formula, space group, case, lab value, method, result
B3AsO6, R3, -, -, r2SCAN, computed band gap 5.91 eV
Ta3Si, Pnma, -, -, r2SCAN, net magnetic moment 0.00 μB per atom
Sr3YFeN4, P-1, -, -, r2SCAN, volume 17.3 Å³ per atom
Mn2Al9, Amm2, -, -, "r2SCAN+DMFT at 600 K with a fixed double counting, paramagnetic", "paramagnet's gap by DMFT 0.0 eV; mass enhancement by DMFT 1.38; electronic heat capacity coefficient γ by DMFT, per formula unit 21.0 mJ/(mol K²); largest instantaneous local moment along one axis by DMFT 2.02 μB; lasting local moment by DMFT 0.73 μB"
Ca2YSe, P4/nmm, -, -, r2SCAN, shear modulus 18 GPa; Young's modulus 45 GPa
MnFe2O4 (Mn ferrite), Pm, -, "MnFe2O4 (Fd-3m): saturation magnetisation = 0.515 T (298 K); MnFe2O4 (spinel, Fd-3m): ordered moment = 4.6 μB (for Mn, 4.2 K, tetrahedral A site, neutron diffraction)", r2SCAN+U, largest atomic moment 4.16 μB; magnetisation 0.75 T; lead of parallel spins over the best other order -189 meV per magnetic atom
BiAlSe2F4, P1, -, -, r2SCAN+rVV10, computed least direct gap 1.42 eV
Mn2O3 (dimanganese trioxide), C2/c, -, -, r2SCAN+U, shear modulus 79 GPa; Young's modulus 205 GPa
FeF3 (iron trifluoride), P6_3/mmc, -, -, r2SCAN+U, shear modulus 14 GPa; Young's modulus 40 GPa
Ca2Y2O5, Pnma, -, -, r2SCAN, formation energy -3.49 eV per atom
MnRh3Sb4, Pmc2_1, -, -, r2SCAN+rVV10, density 8.98 g/cm³; energy above competing phases 83 meV/atom; cohesive energy 4.45 eV/atom; states at Fermi level 0.42 per eV per atom
MoFeBe, Imma, -, -, r2SCAN, volume 11.5 Å³ per atom
Mn3FeB16, P2/m, -, -, r2SCAN, largest atomic moment 0.89 μB; magnetisation 0.01 T; size of the spin polarisation at Fermi level 36 %; lead of parallel spins over the best other order -15 meV per magnetic atom
MoAgAsS, P3m1, -, -, derived from AFQMC on cohesion (with the RPA's size correction), correlation contribution to the cohesive energy 3.52 eV per atom
ordered AgIn0.5Al0.5O2, C2/m, -, -, r2SCAN, density 6.86 g/cm³; energy above competing phases 35 meV/atom; cohesive energy 4.56 eV/atom
TaF (tantalum monofluoride), P-1, -, -, r2SCAN, density 9.76 g/cm³; energy above competing phases 57 meV/atom; cohesive energy 6.45 eV/atom; states at Fermi level 0.44 per eV per atom
Sr4GeTe2, I-42d, -, -, r2SCAN+rVV10, bulk modulus 34 GPa
Zn4HfN4, Pnnm, -, -, r2SCAN, net magnetic moment 0.00 μB per atom
K2CoO3, Cmce, -, -, r2SCAN, volume 16.9 Å³ per atom
MoSeF7, P-1, -, -, r2SCAN+U+rVV10, density 3.72 g/cm³; energy above competing phases 57 meV/atom
BiSe2, C2/m, -, -, HSE06, computed least direct gap 1.60 eV
Cs3Sb2Br9 (cesium antimony bromide), P-3m1, "gap: G0W0, wavelength: 589, thickness: 500", -, r2SCAN+rVV10 with independent particles and G0W0's gap, spread of the onset of absorption between polarisations 0.27 eV; absorption coefficient at 589 nm 0.00 per μm; limiting solar efficiency of a film 500 nm thick 2.6 %; electronic permittivity by independent particles 4.29; Abbe number 10.6
MgAlON, Pca2_1, -, -, r2SCAN, computed band gap 3.57 eV
Al2MoSe4, P6_3/mmc, -, -, r2SCAN+rVV10, computed band gap 0.17 eV
CsMn2TlSb2, P4mm, -, -, r2SCAN+rVV10, formation energy -0.36 eV per atom
BiZn23Fe3O30, Cm, -, -, r2SCAN+U, net magnetic moment 0.00 μB per atom
Cu3SiTe, P2/c, -, -, r2SCAN, volume 17.4 Å³ per atom
Li2CuO2 (lithium cuprate), Immm, "double counting: following, bands: pbesol, kelvin: 600", -, "PBEsol+DMFT at 600 K, paramagnetic", paramagnet's largest lasting local moment along one axis by DMFT 0.86 μB; largest instantaneous local moment along one axis by DMFT 0.95 μB
Mg3SbO, Pm-3m, -, -, r2SCAN+rVV10, volume 16.8 Å³ per atom
ZnSn2SiO5, P2_1, -, -, r2SCAN+rVV10, density 5.07 g/cm³; energy above competing phases 70 meV/atom; cohesive energy 5.06 eV/atom
ZrAu2AsP, P2_1/m, -, -, r2SCAN+rVV10, density 11.05 g/cm³; energy above competing phases 42 meV/atom; cohesive energy 4.64 eV/atom; states at Fermi level 0.29 per eV per atom
Ga3SbAs2, I-4m2, -, -, r2SCAN+rVV10, volume 24.4 Å³ per atom